| compound | space group | system | method | remark | effective mass of electrons [mₑ] | experiment |
|---|---|---|---|---|---|---|
| InGaS2 | R3m | sheet, 3 layers | vdW-DF | - | 0.21 | - |
| Sn3SiSSe7 | P1 | - | PBEsol | - | 0.31 | - |
| Ni2TiSnO6 | #146 | - | PBEsol | - | 1.68 | - |
| Zr2TiSnO8 | #119 | - | r2SCAN | - | 0.79 | - |
| Cd4Se3S | #215 | - | PBEsol | - | 0.06 | - |
| ScAlO3 | #161 | - | r2SCAN | doubtful | 2.71 | - |
| KNaNiF6 | #216 | - | MS2 | - | 2.19 | - |
| Ga2AlAs3 | Cmc21 | - | PBEsol | - | 0.06 | - |
| WMoS3Te | Pm | - | r2SCAN+rVV10 | doubtful | 0.67 | - |
| W2S3Se | #31 | freestanding sheet, 1-layer | PBE+D3(BJ) | doubtful | 0.42 | - |
| GeSb2Se2Te2 | R3m | - | rev-vdW-DF2 | doubtful: the gap is so narrow that the bands may be inverted | 0.12 | - |
| gamma-InSe | #160 | freestanding sheet, 2-layer | LDA | - | 0.14 | - |
| La2HfZrO7 | Imma | - | r2SCAN | doubtful | 2.20 | - |
| Al6PAs2Sb3 | #6 | - | PBE | - | 0.20 | - |
| HfGeSi4N8 | #6 | - | PBE | - | 0.63 | - |
| Cu4OS | #215 | - | LAK | - | 0.22 | - |
| molybdite (MoO3) | - | freestanding sheet, 1-layer | LDA | - | 0.45 | - |
| Sb2Se3 | #62 | - | rSCAN | doubtful: the k-points may have missed a band edge, or a crossing of bands | 0.54 | electron mass 2.2 m_e |
| MgSn2GeO4 | Pm | - | LDA | - | 0.36 | - |
| MgHgS2 | #160 | - | GLLB-SC | - | 0.16 | - |
| Cd4ZnHgTe6 | Pm | - | LDA | doubtful: the gap is so narrow that the bands may be inverted | 0.02 | - |
| Si2P2S | #36 | - | PBEsol | - | 0.34 | - |
| Sn2GeSiO8 | #10 | - | rVV10 | - | 0.21 | - |
| W2Se3Te | Pmn21 | sheet, 1 layer | rev-vdW-DF2 | doubtful | 0.49 | - |